First-principles data

Within r²SCAN, orthorhombic yttrium manganese aluminum sulfide (YMnAlS4) (space group Imma, orthorhombic) is found to have an Y 4d PDOS per atom integrated over occupied states of 1.8, a Mn 3d PDOS per atom integrated over occupied states of 5.3, a mean energy of the filled manganese 3d states measured from the valence band edge of -2.82 eV, an Al 3p PDOS per atom integrated over occupied states of 1.5, a S 3p PDOS per atom integrated over occupied states of 4.9 and a mean energy of the filled sulfur 3p states measured from the valence band edge of -2.91 eV.
Within r²SCAN, orthorhombic Ca-Zn-Sn compound Ca2Zn5Sn (space group Cmcm, orthorhombic) is found to have a Zn 3d PDOS per atom integrated over occupied states of 10, a zinc 3d band centre (filled states only, Fermi level at zero) of -7.40 eV, a Sn 5s PDOS per atom integrated over occupied states of 1.7, a tin 5s band centre (filled states only, Fermi level at zero) of -7.32 eV, a Sn 5p PDOS per atom integrated over occupied states of 4.1 and a tin 5p band centre (filled states only, Fermi level at zero) of -2.02 eV.
monoclinic cesium gold telluride (CsAuTe3) (space group C2/c, monoclinic) was studied in r2SCAN+rVV10, where its Te 5p PDOS per atom integrated over occupied states equals 4.3 and its mean energy of the filled tellurium 5p states measured from the valence band edge equals -2.38 eV.
Within r²SCAN, orthorhombic Sc-Mn-Pt compound ScMn3Pt4 (space group Pmma, orthorhombic) is found to have a Sc 3d PDOS per atom integrated over occupied states of 1.9, a scandium 3d band centre (filled states only, Fermi level at zero) of -3.05 eV, a Mn 3d PDOS per atom integrated over occupied states of 5.5, a manganese 3d band centre (filled states only, Fermi level at zero) of -3.29 eV, a Pt 5d PDOS per atom integrated over occupied states of 9.1 and a platinum 5d band centre (filled states only, Fermi level at zero) of -3.59 eV.